Calculated properties

- ordered PbZnSe$_{1.75}$Te$_{0.25}$ (P3m1), fixed Cd$_{4}$Zn$_{4}$Se$_{7}$Te cell: GW (G0W0@r2SCAN) calculated lowest direct band-gap energy E$_{dir}$ 0.792 eV